First-principles data

CaPb4Te4Se (space group I4/m)
functional: r²SCAN
volume: 33.5 Å³/atom

Na2TlAs (space group P21/m)
functional: HSE06
volume: 26.5 Å³/atom

TaVPt2 (space group C2/m)
functional: r2SCAN+D3(BJ)
volume: 14.9 Å³/atom

La2Ir2RhHg (space group C2/m)
functional: PET-MAD-S 1.6 (machine-learned potential)
volume: 20.2 Å³/atom